First-principles data

DFT-r2SCAN run on Ir3Co (C2/m), Pd_Ir (next to 3 Co and 9 Ir), 1 in 27 finished: density of states within about 0.4 eV of the Fermi level = 0.961 states/eV per atom, spin polarisation near the Fermi level = -17.07 %, net spin moment of the cell = 16.93 μB, largest spin moment on one atom = 1.936 μB
BLYP run on PdCo2NiGe2 (P3m1) finished: density of states within about 0.4 eV of the Fermi level = 0.799 states/eV per atom, largest spin moment on one atom = 0.007 μB
HLE16 run on Cu3VS3Se (R3m) finished: calculated widest gap near the Fermi level = 0.954 eV, calculated gap between filled and empty levels = 0.954 eV
optB88-vdW run on Rh (001), 17.0 Å film finished: work function = 5.4 eV [lab value: Rh (fcc, Fm-3m): work function = 4.98 eV (298 K)]
DFT-HSE06 run on IrRhCoAl3 (P4mm), (110) surface, 6.2 Å film finished: density of states within about 0.2 eV of the Fermi level = 0.243 states/eV per atom, spin polarisation near the Fermi level = -22.60 %, largest spin moment on one atom = 1.734 μB
DFT (LDA) run on V3Fe (Pm-3n), Mn_Fe, 1 in 8 finished: density of states within about 0.4 eV of the Fermi level = 0.909 states/eV per atom
r²SCAN+rVV10 run on Ta2RuCoNi4 (Cmmm) finished: volume = 12 Å³/atom
DFT-r2SCAN run on α-AgGaO2, Sb_Ga, 1 in 7 (remark: doubtful: two programs disagree under PBEsol) finished: substitution energy = 3.3 eV
vdW-DF-cx run on FeAl3Si2 (I4cm) finished: density of states within about 0.4 eV of the Fermi level = 0.239 states/eV per atom
r²SCAN+D4+SOC run on FrRb2Au3 (P4/mmm), V_Au⁰ (next to 6 Au and 8 Rb), 24-atom cell finished: calculated widest gap near the Fermi level = 1.020 eV, calculated gap between filled and empty levels = 0.000 eV
AM05 run on SnZnSSe, two-dimensional crystal (remark: doubtful) finished: electron affinity = 3.8 eV
DFT-PBEsol run on Sn4As3Se (Cmmm) finished: volume = 24 Å³/atom